Calculated properties

tetragonal Fe₂B(101)/hexagonal FeSn(202̄1) by r2SCAN+rVV10 → work of interfacial separation 3.04 J/m², shortest nearest-neighbour distance across the interface 2.15 Å, Φ(Fe₂B) − Φ(FeSn) -0.06 eV
monoclinic Hf₂Te(100)/cubic Y₂Ti₂O₇(110) by r2SCAN+rVV10 (remark: this method failed a lab check: work of separation) → work of interfacial separation 1.39 J/m²